{"compound": "MgAlSiP3", "space_group": "C222", "system": "(011) surface", "method": "r2SCAN", "surface formation energy [J m⁻²]": 0.86}
{"compound": "(0001)-oriented Ba2LaAs2I surface", "space_group": "P-3m1, no. 164", "method": "r2SCAN", "surface formation energy [J m⁻²]": 0.35}